Computed values

Q: What does DFT-r2SCAN give for the 12 non-hydroxyl O atoms (those within 4 Å of the defect) at interstitial H (charge -1; as a hydroxyl; nearest metals Ga at 2.2 Å, In at 2.6 Å, Ga at 2.8 Å, Ga at 2.8 Å and Ga at 3.1 Å) in amorphous indium gallium oxide with an atomic In:Ga ratio of 1:5 (remark: not checked against measurements; a learned potential made the glass; metals trap two of the electrons, and in HSE06 such forms are almost never as stable as charge +1; includes a lasting rearrangement of the glass; without the cell's charged background, about 0.2 eV higher per unit of positive charge)?
A: The mean initial-state O 1s binding-energy shift (relative to the same atoms without the defect) is -0.07 eV.

Q: What does r2SCAN+rVV10 give for the band of the O-H stretch of weakly hydrogen-bonded OH bonded to Si (the higher in wavenumber of 2 such; one mode per cell) at the reacting site after the step O-SiMe3* + ZnEt2 → O-ZnEt* + SiMe3Et (earlier: SiMe3(NMe2) binds at O-H and loses NMe2 as HNMe2) on α-cristobalite SiO2(101) with 4.9 single silanols per nm² (1.6 nm² cell) (remark: such values missed their lab check in r2SCAN+rVV10; the product may have lower forms)?
A: The harmonic wavenumber is 3744 cm-1 and the harmonic wavenumber with D in place of H is 2727 cm-1.

Task: estimate the B3LYP-D4/C-PCM result for the aqueous cleavage of the Si-Si bond of Si(SiH3)(OH)2-SiH3 (a cluster model of silicon) by HF2⁻ (1 further explicit water, etchant at 1 mol/L, associative path) (remark: this method missed its lab check; with so few waters the barrier may be far off).
Answer: Gibbs energy rise at 25 °C (between the two points that set ωB97M-V's barrier) 74.9 kJ/mol

Task: estimate the HSE06 on r2SCAN+rVV10 geometries result for polar orthorhombic (Pca21) ZrO2 with Al on 6.25% of the cation sites and Ta on 6.25% of the cation sites ((001) film at 0% biaxial strain, one quasi-random Zr28Al2Ta2O64 cell, uniform polarization reversal with oxygen crossing the cation planes, through Pbcm).
Answer: theoretical band gap (at the transition state) 5.18 eV

Q: What does DFT-r2SCAN give for a complex of a sulfur-on-arsenic substitution and hydrogen in an interstitial position in GaAs (charge 0, C3v symmetry, local vibrational mode: the highest of 4, mainly a stretch of Ga-H)?
A: The harmonic wavenumber is 1728 cm-1, the harmonic wavenumber (64-site cell, one k-point) is 1730 cm-1 and the harmonic wavenumber (D in place of the defect's H) is 1228 cm-1.

Q: What does RPBE ΔSCF on r2SCAN+rVV10 geometries give for a C atom (in C5H7O2; bonded to 3 H and C; one of 2 alike) of the adsorbed product of the step Cu(acac)2 → Cu(acac)* + acac* on uncovered (111) face of iridium (adsorbed at a surface density of 0.98 × 10¹⁴ per cm²) (remark: its lab check passed, but had no case like this; the product may have lower forms)?
A: The core-level C 1s binding energy (from the Fermi level, calibrated to one measured line) is 284.80 eV.

Q: What does HSE06 (partly with r2SCAN force constants) + T-matrix give for a tungsten-on-germanium substitution in zinc-blende Ge0.5Si0.5 (ordered host, defect in charge state -2) (remark: not checked against measurements; from a small supercell, whose images affect the defect strongly; the real, disordered material conducts heat much less well)?
A: The lowest resonant phonon-scattering frequency (sharp or broad, from the scattering phase shifts) is 2.3 THz.

Q: What does RPBE ΔSCF on r2SCAN+rVV10 geometries give for a surface Cu atom (bonded to 8 Cu, and to Cl of the adsorbate; 0.1 Å above the adsorbate-free surface's top heavy atom; one of 6 alike) beside reacted Si2Cl6 (split into Cl5Si2 (on Cu) and Cl (on Cu)) on bare Cu(100) (coverage 0.99 per nm²) (remark: its lab check passed, but had no case like this; other products may be lower)?
A: The core-level Cu 2p3/2 binding energy (from the Fermi level, calibrated to one measured line) is 932.48 eV and the core-level Cu 2p3/2 binding-energy shift (relative to the substrate's own line) is -0.33 eV.

Q: What does transition-state theory on r2SCAN+rVV10 give for an isolated Mn adatom on W(110) under 1.5% biaxial tensile strain (remark: not checked against measurements)?
A: The rate per path of hopping in the easiest direction (25 °C) is 2.7e+06 s⁻¹, the rate per path of hopping in the easiest direction (100 °C) is 4.3e+07 s⁻¹, the rate per path of hopping in the easiest direction (250 °C) is 9.9e+08 s⁻¹ and the rate per path of hopping in the easiest direction (400 °C) is 5.6e+09 s⁻¹.

Task: estimate the r2SCAN+rVV10 result for a shorted capacitor of polar (Pca21) Hf0.5Zr0.5O2 (001) between RuAl(110) electrodes (8 cation planes thick, ordered alloy, CsCl-type RuAl strained to fit the film, abrupt single-domain model, polarization counted from cubic fluorite, with 1/2 O removed and 1/2 N added for each outermost cation at its top interface, polarized toward the top interface, at the interface that the polarization points away from) (remark: not checked against measurements).
Answer: areal density of contacts from the film's O to the electrode's Al 7.6 per nm², shortest length of contacts from the film's O to the electrode's Al 1.82 Å, mean length of contacts from the film's O to the electrode's Al 1.86 Å, areal density of contacts from the film's O to the electrode's Ru 11.4 per nm², shortest length of contacts from the film's O to the electrode's Ru 2.14 Å and mean length of contacts from the film's O to the electrode's Ru 2.22 Å

Q: What does RPBE//r2SCAN+rVV10 give for the ligand transfer O* + BF3 → O-BF2* + F*, which hands F to a top Al atom (originally bonded to 3 O) on α-Al2O3 (0001), clean surface (lateral cell area of 1.37 nm²) (remark: not checked against measurements)?
A: The activation barrier (from the adsorbed state) is -0.04 eV, the transition-state energy (relative to the separated reactants) is -0.87 eV and the overall barrier (largest rise from any state to a later one) is 0.00 eV.

Task: estimate the DFT-r2SCAN result for an O atom (of a hydroxyl; neighbours Ga at 1.87 Å (which has 4 O), Ga at 1.98 Å (5 O); H at 0.967 Å; 0.97 Å from the defect) at interstitial H (charge +1; as a hydroxyl; nearest metals Ga at 2.4 Å, Ga at 2.4 Å, Ga at 2.8 Å, Ga at 3.0 Å and Ga at 3.3 Å) in amorphous Ga2O3 (remark: not checked against measurements; a learned potential made the glass; without the cell's charged background, about 0.2 eV higher per unit of positive charge; with the core hole its sign may differ).
Answer: initial-state O 1s binding-energy shift (relative to its element's mean in the defect-free film) 1.04 eV and initial-state O 1s binding-energy shift (relative to the same atom without the defect) 1.58 eV

Task: estimate the harmonic transition-state theory on RPBE//rev-vdW-DF2 result for the reaction Hf(cyclo[CCHCHCHCH])Cp(NH)Cl* → Hf(cyclo[CCHCHCHCH])(NH)Cl* + (Cp)* on Hf/N-terminated HfN(100).
Answer: log10 of the forward rate constant in s⁻¹ (200 °C) -5.7, log10 of the forward rate constant in s⁻¹ (300 °C) -2.5, log10 of the forward rate constant in s⁻¹ (400 °C) -0.2 and log10 of the backward rate constant in s⁻¹ (300 °C, per site at unit coverages) -4.3

Task: estimate the DFT-PBEsol result for amorphous Ru24W36N40 (melt-quenched) (remark: a learned potential made the glass).
Answer: density of states at the Fermi level 0.48 states/(eV atom)

Q: What does RPBE + transition-state theory with a kT/h prefactor give for threefold-coordinated Si atom bonded to two Si and one O, close to the Al2O3/Si(001) interface (0.6 Å into the Si from interface 2, the lower (001) face of Si against Al2O3, total charge 0, reaction: Si-H → H in one of that atom's back bonds) (remark: one path at one site in one model; the same calculation in HSE06 missed its lab check)?
A: The log10 of the zero-point-corrected forward rate per second (at 125 °C) is -10.7 and the log10 of the zero-point-corrected forward rate per second (at 400 °C) is -0.8.

Q: What does DD-r2SCAN give for a complex of a titanium-on-hafnium substitution and lithium in an interstitial position in baddeleyite-type HfO2 (net spin moment: 1 μB for charge +2, 0 μB for charge +1) (remark: the same atoms are lower as another defect; such values missed their lab check)?
A: The vertical emission energy if radiative (electron capture at charge +2) is 4.49 eV.

Q: What does RPBE//rev-vdW-DF2 give for the elementary step Mo(CH3NCH2)* → CH3NCH2* + Mo* on an Si-terminated Mo3Si(110) slab carrying 17.7 preadsorbed Si per nm² (simulation cell of 1.35 nm² in the surface plane) (remark: this method puts whole depositions too far uphill; the surface itself rearranges; an adsorbed state may be short-lived; the search may have missed a lower arrangement of the layer)?
A: The reaction energy (each species adsorbed separately) is -0.08 eV.

Q: What does DFT-r2SCAN give for interstitial C at the Si-terminated CoSi2(111)–Ta-terminated WC-type TaN(0001) coincidence boundary (Γ = 1/0.86 atoms/nm², 7:12 interface supercell, twisted by 10.9°, TaN lattice strained -2.2% and -2.2%) (remark: not checked against measurements; an idealized interface, with no sites tried inside the TaN; it's nearly two separate defects in one place)?
A: The segregation energy from its most stable form, which pushes one Co off its site into an interstice, in bulk CoSi2 (negative if bound) (most stable site) is -1.80 eV.

Task: estimate the HSE06 on r2SCAN geometries result for an O atom (bonded to 1 Ga and 2 Zn; to 1 In, 1 Ga and 2 Zn without the defect; 2.80 Å from the defect) at an O vacancy (charge 0; the missing O was bonded to 1 In and 2 Zn; nearest metals Zn at 1.9 Å, Zn at 2.0 Å, Ga at 2.7 Å, In at 2.7 Å and Zn at 3.5 Å) in amorphous indium gallium zinc oxide with an atomic ratio of In:Ga:Zn = 1:1:2 (remark: such values missed their lab check; a learned potential made the glass).
Answer: quadrupole coupling C_Q of ¹⁷O 3.93 MHz

Q: What does RPBE//r2SCAN+rVV10 give for the etch step CH2F2(g) → CH2F (on 1 O) + F (on 2 In) (CH2F2 breaking its C-F bond) on bare bixbyite In2O3(111) slab (periodic slab with a lateral area of 1.78 nm²) (remark: not checked against measurements)?
A: The activation barrier (from the adsorbed state) is 1.57 eV, the transition-state energy (relative to the separated reactants) is 1.56 eV and the reverse barrier is 2.82 eV.

Task: estimate the harmonic transition-state theory on RPBE//rev-vdW-DF2 result for the reaction Rh(EtCp)(chd)* → Rh(chd)* + (EtCp)* on Rh(211) precovered with 7.9 O per nm² (1.78 nm² cell, chd: 1,3-cyclohexadiene) (remark: a lower path may have been missed; may be too fast, as any rise to the separated fragments isn't counted).
Answer: log10 of the reaction probability per collision from the gas (300 °C, if the layer doesn't block it) -25.0

Q: What does PBEsol on HSE06 geometries give for a complex of a substitutional germanium atom and a substitutional magnesium atom in diamond (C) (charge +1, spin 1/2, about Cs symmetry, nucleus: C with 3 C at 1.47 to 1.60 Å and 1 Mg at 1.86 Å, with the most spin)?
A: The isotropic ¹³C hyperfine coupling a is 36.1 MHz, the axial ¹³C hyperfine coupling b (A∥ = a + 2b) is 29.9 MHz and the net spin on the atom (in its Voronoi cell) is 0.247 electrons.

Task: estimate the RPBE//rev-vdW-DF2 result for the dissociation of adsorbed Al(CH3)3 into adsorbed Al(CH3)2 and CH3 on the Al-terminated Al3Ti(110) surface precovered with 17.1 aluminum atoms per nm² (simulation cell of 1.4 nm² in the surface plane) (remark: this method puts whole depositions too far uphill).
Answer: reaction energy (each species adsorbed separately) -0.20 eV

Q: What does DFT-HSE06 give for a vacancy on the Ga site near the interface of Al2O3 and As-terminated In0.5Ga0.5As (001) (site 5.4 Å inside In0.5Ga0.5As from interface 1, where the upper (001) face of In0.5Ga0.5As, terminated by As, meets Al2O3, with 4 As nearest neighbours) (remark: one site in one model; a metastable level; the defect moves or rebonds away from this site; not converged with the cell's size; this method missed its lab check)?
A: The transition level above valence band of In0.5Ga0.5As (0/-1) is 0.36 eV, the transition level below conduction band of In0.5Ga0.5As (0/-1) is 0.16 eV, the transition level above valence band of amorphous Al2O3 (0/-1) is 4.43 eV and the transition level below conduction band of amorphous Al2O3 (0/-1) is 1.01 eV.

Q: What does transition-state theory on r2SCAN+rVV10 with PBEsol's prefactor give for the isolated Mo adatom on Pd(111) at an A step (square microfacet) (remark: this method missed its lab check on barriers; the adatom is metastable, as it's lower once it enters or rearranges the surface; functionals disagree on its spin; the slab's magnetism may be an artefact; the prefactor is assumed, and may be tenfold off)?
A: The rate per path of descending the step by exchange (25 °C) is 8.4e+09 s⁻¹, the rate per path of descending the step by exchange (100 °C) is 3e+10 s⁻¹ and the rate per path of descending the step by exchange (250 °C) is 1.2e+11 s⁻¹.

Task: estimate the RPBE ΔSCF on r2SCAN+rVV10 geometries result for a P atom (bonded to 3 Cl, and to Ru of the surface) of intact adsorbed PCl3 on uncovered (0001) face of ruthenium (adsorbed at a surface density of 0.99 × 10¹⁴ per cm²) (remark: its lab check passed, but had no case like this; at best metastable, as a reacted form is lower).
Answer: core-level P 2p3/2 binding energy (from the Fermi level, calibrated to one measured line) 131.24 eV

Q: What does LDA on r2SCAN+rVV10 geometries give for a freestanding anatase (I41/amd) TiO2 (101) slab with 6 cation layers (2×1 cell, bare faces, 2 lanthanum in place of titanium and 1 oxygen vacancy per 39 Å² cell, dopants in the first cation layer from the surface) (remark: not checked against measurements)?
A: The solution energy (taking up hexagonal La2O3 and giving off rutile TiO2) is 0.368 eV per La and the change on doping in the vacuum-level step (face near the dopants minus far face) is -1.05 eV.

Task: estimate the rev-vdW-DF2 on r2SCAN+rVV10 geometries result for the reaction Si-CH3 + CH3OH → Si-OCH3 + CH4 of one molecule with one Si-CH3 bond in Si40C44H60 model of a-SiC:H at 42 at% H (at one typical 1.88 Å bond of the attacked SiC4 unit, leaving-group C attached to 3 H and 1 Si, its other bonds at 106°, 108° and 120° to this one) (remark: barely checked against measurements; the glass is a bond-switching model; probably about 0.2 eV too low, to judge by coupled cluster on molecules).
Answer: transition-state energy (relative to the free gas and the empty glass) 2.31 eV and activation barrier (from the molecule's lowest state beside the bond) 1.78 eV

Task: estimate the DFT-PBEsol result for Tb-doped monoclinic HfO2 (P21/c) with Tb on 18.8% of cation sites and charge-compensating vacancies on 4.69% of O sites (no applied stress, one SQS realization with cell contents Hf26Tb6O61) (remark: not checked against measurements).
Answer: shortest edge of the pseudocubic cell 5.180 Å, middle edge of the pseudocubic cell 5.205 Å and longest edge of the pseudocubic cell 5.318 Å

Q: What does DFT-HSE06 give for Al substituting for Se in free-standing monolayer InSe (remark: such sites, shapes and spins missed their lab check)?
A: The net spin moment (charge 0) is 1 μB, the distance from the Al atom to its nearest neighbour, Se (charge 0) is 2.49 Å, the Bader charge of the Al atom (charge 0) is 1.35 e, the net spin moment (charge -1) is 0.0 μB, the distance from the Al atom to its nearest neighbour, Se (charge -1) is 2.50 Å and the Bader charge of the Al atom (charge -1) is 1.55 e.

Q: What does rev-vdW-DF2 give for the band of the twist of SiH2 bonded to two O (mixed with the bend of OH bonded to two Zn; one mode per cell) at the reacting site after the step O-H* + O-SiH3* → (O)2SiH2* + H2 (earlier: SiH3(NiPr2) binds at O-H and loses NiPr2 as HNiPr2) on amorphous InGaZnO4 with 6.9 OH/nm² (lateral cell size 1.2 nm²) (remark: such values missed their lab check in r2SCAN+rVV10; one small patch, and a learned potential made the glass; the product may have lower forms)?
A: The harmonic wavenumber is 713 cm-1.

Q: What does optB86b-vdW give for a bilayer of α-In2Se3-type Al2Se3 (fourfold side up) on α-In2Se3-type Al2Se3 (fourfold side down) in AbBcA AcBbA stacking (stacking written from the bottom layer up, anion sites capitalized) (remark: not checked against measurements; sensitive to the choice of valence shells)?
A: The energy relative to AbBcA BaCcB stacking is 74.60 meV per unit cell and the interlayer spacing between the facing atomic planes is 3.859 Å.